First-principles data

compound & space group & system & method & computed E_gap [eV] \\
\hline
(110) monoclinic Zr8N2O3 surface & No. 12 & 5.5 Å film & HSE03 & 0.00 \\
(10-11) rhombohedral Nb6Cu7 surface & No. 166 & 8.4 Å film & HSE06 & 0.00 \\
monoclinic Sc6S5 & No. 12 & - & vdW-DF-cx & 0.00 \\
(100) monoclinic K2CN2 surface & No. 12 & 10.9 Å film & HSE06 & 2.85 \\